DFT results

formula, symmetry, theory, result
TaTiMo10, P-1, PBEsol, electronic DOS in a window of about ±0.4 eV centered on the Fermi energy 0.543 states/eV per atom; G_VRH 117.0 GPa; isotropic Young's modulus in the Voigt–Reuss–Hill (VRH) scheme 305.4 GPa; highest phonon frequency at q = 0 for the cell used in the calculation 287.5 cm⁻¹; mixing energy relative to TiMo5 and TaMo5 in the C2/m structure -1.934 meV atom⁻¹; ν_H 0.305
CdAsP, "I212121, #24", HSE06, computed E_gap 1.1 eV
ordered Hg0.375Cd0.625S, "R3m, #160", PET-MAD-S 1.6 (machine-learned potential), single-crystal elastic constant C44 11.17 GPa; ν_H 0.395; polycrystalline P-wave velocity 3.626 km/s; transverse elastic wave velocity in the polycrystal 1.509 km/s; elastic-constant Debye temperature T_D 172.3 K
intermetallic HfAuCu4, "F-43m, #216", HSE06, lowest optical-branch frequency at the BZ center (negative for an imaginary mode) 96.98 cm⁻¹